Simulation summary

HSE06@PBE run on Ge4SSeTe2, two-dimensional (2D) nanosheet, +2% equibiaxial in-plane strain finished: ionization potential = 4.62 eV
DFT-PBEsol run on TaNbC2 (space group #187) finished: lowest optical phonon at the zone centre (negative if imaginary) = 211.6 cm⁻¹
DFT-PBEsol run on InGa5NSb5 (space group #25) finished: density = 5.835 g/cm³, mean distance to the nearest neighbour = 2.523 Å, lattice constant a = 4.166 Å, lattice constant b = 4.191 Å, lattice constant c = 17.70 Å, mean distance from the N site to its 4 nearest neighbours = 2.224 Å
HSE06@PBE run on InBN2 (space group #8) finished: calculated smallest direct gap = 1.859 eV
DFT-PBEsol run on Si (space group #221), (111) in-plane biaxial strain of -2% finished: density of states within about 0.2 eV of the Fermi level = 0.408 states/eV per atom, mean Fermi velocity = 13.35 10⁵ m/s, energy relative to the unstrained cell = 2.491 meV/atom, mean in-plane stress, positive in tension = 0.391 GPa
PBE+U run on Na2AgFeO3 (space group #14) finished: lattice constant a = 6.213 Å, lattice constant b = 12.61 Å, lattice constant c = 6.167 Å, β of the conventional cell = 118.9 °
WC run on AuCrO2 (space group #166) (remark: not the ground state) finished: net moment = 0.75 μB per atom
HSE06@PBE run on ZrBr2, two-dimensional (2D) nanosheet, fixed ZrI2 cell finished: electron affinity = 3.57 eV